We ran HSE06 hybrid DFT on a defect pair of a beryllium-for-gallium substitution and a boron-for-gallium substitution in GaN (gallium nitride) (charge 0, spin 1/2, about Cs symmetry, nucleus: Ga with 4 N at 1.92 to 2.01 Å, 2.01 Å from the atom with the most spin, mean of 2 alike) and found that its ⁶⁹Ga nuclear quadrupole coupling eQV_zz/h is 20.1 MHz, its EFG asymmetry (V$_{xx}$ − V$_{yy}$)/V$_{zz}$ is 0.38, its Voronoi spin population of the atom is -0.007 electrons, its spin-up minus spin-down s occupation in the atom's PAW sphere is -0.005 electrons, its N$_{p}$↑ − N$_{p}$↓ in the atom's PAW sphere is -0.011 electrons and its d-orbital spin population in the atom's PAW sphere is 0.007 electrons.